Sc on top of a-HfO₂ by r2SCAN (remark: a learned potential made the glass) -> vacuum work function of the separated metal slab 3.22 eV, work of adhesion Wad for rigid separation 4.46 J m⁻²
Al(100) on Nb₃Se₄(10-10) by r2SCAN+rVV10 -> work per unit area to separate the interface into two free surfaces 1.47 J m⁻², closest atomic contact across the interface 2.53 Å, work function difference (Al minus Nb₃Se₄) 0.765 eV
HfSe₃(001)/ZnO(11-20) by r2SCAN+rVV10 with HSE06 band edges -> VBM of HfSe₃ relative to ZnO 0.800 eV, CBM of HfSe₃ relative to ZnO -0.895 eV
Al(100) on Cu₃TaSe₄(100) by r2SCAN+rVV10 -> closest atomic contact across the interface 2.53 Å
P-6m2 MoP(10-11) on Imm2 Cu2SnTe3(010) by r2SCAN+rVV10 -> work per unit area to separate the interface into two free surfaces 1.76 J m⁻², closest atomic contact across the interface 2.38 Å, work function difference (MoP minus Cu₂SnTe₃) -0.240 eV
Ni₂In₃(10-10) on a BiOCl(001) substrate by r2SCAN+rVV10 with HSE06 band edges (remark: this method failed a lab check: a barrier's change between two metals on one substrate) -> Ec − EF at the interface -0.330 eV, EF − Ev at the interface 3.69 eV
MoP₂(010) on a Ca₂SiO₄(110) substrate by r2SCAN+rVV10 with HSE06 band edges (remark: this method failed a lab check: a barrier's change between two metals on one substrate) -> Ec − EF at the interface 4.99 eV, EF − Ev at the interface 0.939 eV
Fe₃Ti on top of a-Al₂O₃ by r2SCAN (remark: a learned potential made the glass) -> vacuum work function of the separated metal slab 3.56 eV, work of adhesion Wad for rigid separation 3.05 J m⁻²